Within r2SCAN+rVV10, Ga-doped antipolar orthorhombic Pbca Hf₀.₅Zr₀.₅O₂ with 12.5% Ga on the cation sites and 3.12% charge-compensating O vacancies on the O sites (0% biaxial strain relative to the polar phase's (001) plane, lowest-energy orientation for this phase, one Hf₁₄Zr₁₄Ga₄O₆₂ SQS cell) is found to have an effective number of nearest neighbors of Ga of 5.4, an average length of bonds to Ga of 2.006 Å, an effective number of nearest neighbors of Hf of 6.5, an average length of bonds to Hf of 2.121 Å, an effective number of nearest neighbors of Zr of 6.7 and an average length of bonds to Zr of 2.148 Å.
Within r2SCAN+rVV10, (Mg, Si) co-doped layered hexagonal GaN with 8.33% Mg and 8.33% Si on the cation sites, layers held flat (+2% biaxial strain relative to the wurtzite phase's (0001) plane, one Ga₄₀Mg₄Si₄N₄₈ SQS cell) is found to have an effective number of nearest neighbors of Ga of 3.3, an average length of bonds to Ga of 1.895 Å, an effective number of nearest neighbors of Mg of 3.7, an average length of bonds to Mg of 2.000 Å, an effective number of nearest neighbors of Si of 3.7 and an average length of bonds to Si of 1.774 Å.
the antipolar Pbca phase of ZrO₂ with Ga and V substituted on 9.38% and 9.38% of the cation sites, respectively (fully relaxed, single Zr₂₆Ga₃V₃O₆₄ SQS) was studied in r2SCAN+rVV10, where its effective number of nearest neighbors of Ga equals 5.5, its average length of bonds to Ga equals 2.010 Å, its effective number of nearest neighbors of Zr equals 6.7, its average length of bonds to Zr equals 2.140 Å, its effective number of nearest neighbors of V equals 4.3 and its average length of bonds to V equals 1.815 Å.
zinc blende GaN with P on 2.08% of the anion sites (stress-free, Ga48PN47 cell) was studied in r2SCAN+rVV10, where its effective number of nearest neighbors of Ga equals 4.0, its average length of bonds to Ga equals 1.950 Å, its effective number of nearest neighbors of N equals 4.0, its average length of bonds to N equals 1.948 Å, its effective number of nearest neighbors of P equals 4.0 and its average length of bonds to P equals 2.204 Å.
strontium and tin co-doped zinc blende GaN, 16.7 at.% Sr and 16.7 at.% Sn on the cation sublattice (fully relaxed, single Ga₃₂Sr₈Sn₈N₄₈ SQS) was studied in r2SCAN+rVV10, where its effective number of nearest neighbors of Ga equals 3.9, its average length of bonds to Ga equals 1.964 Å, its effective number of nearest neighbors of Sn equals 4.0, its average length of bonds to Sn equals 2.083 Å, its effective number of nearest neighbors of Sr equals 4.0 and its average length of bonds to Sr equals 2.413 Å.